[r2SCAN+D4] LaCu4P3 (P4/mmm), C substituting for P (4-fold site), 1 in 12: density of states within about 0.4 eV of the Fermi energy = 0.333 states/eV per atom
[GGA-PBEsol] pyrite-type IrO₂, Se at the Ir position (Se_Ir), 1 out of 16: density of states within about 0.4 eV of the Fermi energy = 0.567 states/eV per atom
[vdW-DF3-opt2] Ti₇Rh (No. 71), (100)-oriented surface, 4.6 Å slab: density of states within about 0.2 eV of the Fermi energy = 1.717 states/eV per atom
[r2SCAN+D3(BJ)-ATM] Mg4Pt2Ga3 (C2/m), (001) surface, 10.9 Å film: E_vac − EF = 3.72 eV
[SCAN+rVV10] Sc₂MnNi₃ (No. 194): density of states within about 0.4 eV of the Fermi energy = 0.651 states/eV per atom, spin polarisation in the vicinity of the Fermi level = -15.08 %, largest local spin magnetic moment μ_spin = 3.353 μB
[mBEEF] KLiPdCl₆ (No. 149), neutral interstitial Cl (Clᵢ), 27-atom supercell, referenced to the pure elements (remark: doubtful: it includes the strain energy of another functional's geometry): formation energy E_f = 1.06 eV
[r²SCAN] In₂Si₂O₇ (No. 227), Te at the In position (Te_In), 1 out of 8 (remark: doubtful: the cells may differ in a second way, such as a distortion that only some of them made, so their differences needn't come from the stated change): doped-site bond distance d_avg, averaged over the 2 nearest neighbours = 2.059 Å
[GGA-PBEsol] RbLiTeCl₆ (No. 149), neutral interstitial Li (Liᵢ), calculated in a cell of 27 atoms: net spin magnetization integrated over the cell = 1 μB, largest local spin magnetic moment μ_spin = 0.124 μB
[HSE] alpha-WO₃ (No. 129): theoretical max. energy gap near EF = 1.760 eV, theoretical E_LUMO − E_HOMO = 1.760 eV; vs experiment: WO3 (P21/c): band gap 2.7 eV
[BEEF-vdW] MnCo₅Ga₄ (No. 123): density of states within about 0.2 eV of the Fermi energy = 0.541 states/eV per atom, spin polarisation in the vicinity of the Fermi level = 42.41 %, largest local spin magnetic moment μ_spin = 2.902 μB
[r²SCAN] Ti3Cu2Al4 (C2/m), (001) surface, 6.8 Å film: density of states within about 0.2 eV of the Fermi energy = 0.723 states/eV per atom
[r2SCAN+SOC] HfTi₇N₈ (No. 65): density of states within about 0.4 eV of the Fermi energy = 0.415 states/eV per atom